{"formula": "ReSTe", "sg": "#164", "xc": "PBE+D3(BJ)", "N(E) within ~0.2 eV of EF [states/eV per atom]": 0.672, "G_VRH [GPa]": 16.38, "VRH-averaged elastic modulus E [GPa]": 44.74, "single-crystal elastic constant C11 [GPa]": 143.2, "single-crystal elastic constant C12 [GPa]": 16.29, "single-crystal elastic constant C13 [GPa]": 30.36}
{"formula": "InPtRuSb", "sg": "#8", "case": "ε_biax = +2.4% in the (001) plane, all other strains zero", "xc": "r²SCAN", "N(E) within ~0.2 eV of EF [states/eV per atom]": 0.450, "strain energy per atom [meV atom⁻¹]": 20.70, "average in-plane normal stress (+ tensile, − compressive) [GPa]": 6.667}
{"formula": "Ag2InNi", "sg": "#156", "case": "P = 2 GPa", "xc": "PBEsol", "N(E) within ~0.2 eV of EF [states/eV per atom]": 0.526, "⟨vF⟩ [10⁵ m/s]": 5.506}
{"formula": "AuInMg2", "sg": "#25", "xc": "PBEsol", "N(E) within ~0.2 eV of EF [states/eV per atom]": 0.328, "⟨vF⟩ [10⁵ m/s]": 9.916}